thermal ALD of Mo on Mo(110) from MoCp2Cl2, then B2H6, doses: 10 Pa for 2 s then 100 Pa for 10 s, with 5 s purges by a mean-field microkinetic model on rev-vdW-DF2 (worse than guessing on published processes) (remark: this model missed its lab check; the precursor already loosens a ligand as it lands; the model has no sink for the precursor's carbon, so any that stays limits growth; no growth of Mo, with solid B favoured; that may be false, as this functional puts deposition too far uphill) => net number of Mo atoms deposited per unit area per cycle at 200 °C 0.00 atoms/nm², net number of Mo atoms deposited per unit area per cycle at 300 °C 0.00 atoms/nm², net number of Mo atoms deposited per unit area per cycle at 400 °C 0.00 atoms/nm²
thermal ALD process for MoSi2 with MoI4 as the first precursor and SiH3Cl as the second reactant on Si-terminated tetragonal MoSi2(112), doses: 10 Pa for 2 s then 100 Pa for 10 s, with 5 s purges by a mean-field microkinetic model on r2SCAN+rVV10//rev-vdW-DF2 (worse than guessing on published processes) (remark: this model missed its lab check; growth from the precursor alone may be false; some by-products' volatility is assumed; no growth of MoSi2; that may be false, as this functional puts deposition too far uphill) => net number of Mo atoms deposited per unit area per cycle at 100 °C 0.014 atoms/nm², net number of Si atoms deposited per unit area per cycle at 100 °C -0.010 atoms/nm², net number of Mo atoms deposited per unit area per cycle at 300 °C 0.14 atoms/nm², net number of Si atoms deposited per unit area per cycle at 300 °C 0.056 atoms/nm²
Mo5Si3 by thermal ALD from Mo((CH3)3CN)2(N(CH3)2)2 (first pulse) and SiH2Cl2 (second pulse) on the Si-terminated Mo5Si3(110) surface, doses: 10 Pa for 2 s then 100 Pa for 10 s, with 5 s purges by a mean-field microkinetic model on RPBE//rev-vdW-DF2 (worse than guessing on published processes) (remark: this model missed its lab check; growth from the precursor alone may be false; the model has no sink for the precursor's carbon, so any that stays limits growth; some by-products' volatility is assumed; saturation is unsure, as dense layers rebuild the surface; no growth of Mo5Si3; that may be false, as this functional puts deposition too far uphill) => net number of Mo atoms deposited per unit area per cycle at 100 °C 0.00 atoms/nm², net number of Si atoms deposited per unit area per cycle at 100 °C 0.00 atoms/nm², net number of Mo atoms deposited per unit area per cycle at 200 °C 0.00 atoms/nm², net number of Si atoms deposited per unit area per cycle at 200 °C 0.00 atoms/nm², net number of Mo atoms deposited per unit area per cycle at 300 °C 0.00 atoms/nm², net number of Si atoms deposited per unit area per cycle at 300 °C 0.045 atoms/nm²